With r2SCAN+rVV10 with HSE06 band edges, we obtain for zirconium silicon sulfide/1L-WSSe (Se side down) (remark: this method failed a lab check: a barrier's change between two contacts, against spectra) an electron barrier of 1.561 eV and a hole barrier of 0.369 eV.